Compound & Symmetry & Case & experiment & Functional & Result \\
\hline
orthorhombic BaHgSe2 & Amm2, No. 38 & uniaxial strain ε = -1% along [100] & - & r2SCAN & lattice constant a 4.356 Å; length of lattice vector b 11.69 Å; unit-cell parameter c 9.972 Å; ρ 6.489 g/cm3; avg. NN distance rNN 2.735 Å; shortest Se nearest-neighbour distance 2.482 Å \\
orthorhombic MoCo2 & Immm, No. 71 & +3% equibiaxial strain in (001) & - & r2SCAN & lattice constant a 2.674 Å; length of lattice vector b 3.768 Å; unit-cell parameter c 7.625 Å; ρ 9.244 g/cm3; avg. NN distance rNN 2.512 Å; shortest Co nearest-neighbour distance 2.512 Å \\
hexagonal Co3N & - & uniaxial strain ε = -0.75% along [0001] & unstrained Co3N (hexagonal close-packed): density 7.92 g/cm³ & r2SCAN & lattice constant a 4.547 Å; unit-cell parameter c 4.244 Å; ρ 8.341 g/cm3; avg. NN distance rNN 1.868 Å; shortest Co nearest-neighbour distance 1.868 Å; distance from cobalt to the furthest atom in its first coordination sphere 1.868 Å \\
tetragonal ordered Cd0.25Zn0.75O & P-4m2, No. 115 & - & - & HSE06 & lattice constant a 3.305 Å; unit-cell parameter c 9.454 Å; ρ 5.991 g/cm3; avg. NN distance rNN 2.010 Å; shortest Zn nearest-neighbour distance 1.986 Å; distance from zinc to the furthest atom in its first coordination sphere 1.988 Å \\
MgLaAgGe2 & F222 & - & - & r2SCAN & lattice constant a 6.134 Å; length of lattice vector b 6.128 Å; unit-cell parameter c 11.44 Å; ρ 6.429 g/cm3; avg. NN distance rNN 2.743 Å; Ge–neighbour distance averaged over the 5 closest atoms 2.660 Å \\
tetragonal SrLa2S2F4 & I4/mmm, No. 139 & +0.5% equibiaxial strain in (001) & - & HSE06 & lattice constant a 4.075 Å; unit-cell parameter c 19.70 Å; ρ 5.133 g/cm3; avg. NN distance rNN 2.610 Å; shortest S nearest-neighbour distance 2.906 Å; distance from sulfur to the furthest atom in its first coordination sphere 3.180 Å \\
tetragonal ordered NbW0.5Mo0.5 & P4/mmm, No. 123 & - & - & r2SCAN & lattice constant a 3.222 Å; unit-cell parameter c 6.449 Å; ρ 11.55 g/cm3; avg. NN distance rNN 2.789 Å; Nb–neighbour distance averaged over the 8 closest atoms 2.791 Å \\
rhombohedral ordered In0.4Al0.6N & R-3m, No. 166 & - & - & r2SCAN & lattice constant a 3.031 Å; unit-cell parameter c 37.65 Å; ρ 6.331 g/cm3; avg. NN distance rNN 2.114 Å \\
tetragonal Zr3GeO8 & I-42m, No. 121 & -1% equibiaxial strain in (110) & unstrained Zr3GeO8 (I-42m): a = 5.005, c = 10.55 Å (neutron diffraction) & r2SCAN & lattice constant a 5.010 Å; unit-cell parameter c 10.39 Å; ρ 6.041 g/cm3; avg. NN distance rNN 1.939 Å; shortest Ge nearest-neighbour distance 1.769 Å; distance from germanium to the furthest atom in its first coordination sphere 1.777 Å \\
VPd3 & Pm-3m & - & - & r2SCAN & lattice constant a 3.877 Å; ρ 10.55 g/cm3; avg. NN distance rNN 2.742 Å; Pd–neighbour distance averaged over the 12 closest atoms 2.742 Å \\
trigonal Sn3Sb2Se6 & P-31m, No. 162 & - & - & r2SCAN & lattice constant a 7.083 Å; unit-cell parameter c 7.348 Å; ρ 5.584 g/cm3; avg. NN distance rNN 2.933 Å; Sb–neighbour distance averaged over the 6 closest atoms 2.903 Å \\
monoclinic In2Ge2ScGaTe6 & C2, No. 5 & - & - & r2SCAN & lattice constant a 7.460 Å; length of lattice vector b 13.15 Å; unit-cell parameter c 7.419 Å; ρ 6.035 g/cm3; avg. NN distance rNN 2.950 Å; β (conventional cell) 108.4 degrees \\
Gd2Si2O7 & C2/m & at 5 GPa & Gd2Si2O7 (Pna21) at ambient pressure: density 5.46 g/cm³ (X-ray density) & PBEsol & lattice constant a 6.916 Å; length of lattice vector b 8.890 Å; unit-cell parameter c 4.686 Å; ρ 5.666 g/cm3; avg. NN distance rNN 1.738 Å; shortest O nearest-neighbour distance 1.618 Å \\
Co2Al2Si & P-3m1 & -1% uniaxial strain along [0001] & - & r2SCAN & lattice constant a 3.869 Å; unit-cell parameter c 4.857 Å; ρ 5.274 g/cm3; avg. NN distance rNN 2.360 Å; shortest Al nearest-neighbour distance 2.401 Å; distance from aluminum to the furthest atom in its first coordination sphere 2.825 Å \\
rhombohedral NaCa2InBr6 & R3, No. 146 & - & - & r2SCAN & lattice constant a 7.639 Å; unit-cell parameter c 19.80 Å; ρ 3.472 g/cm3; avg. NN distance rNN 2.929 Å; Ca–neighbour distance averaged over the 6 closest atoms 2.899 Å \\
rhombohedral MgSe & R3m, No. 160 & uniaxial strain ε = -0.8% along [1-100] & unstrained MgSe (cubic): density 4.2 g/cm³ & r2SCAN & lattice constant a 4.188 Å; unit-cell parameter c 30.76 Å; ρ 3.283 g/cm3; avg. NN distance rNN 2.566 Å; shortest Se nearest-neighbour distance 2.564 Å; distance from selenium to the furthest atom in its first coordination sphere 2.577 Å \\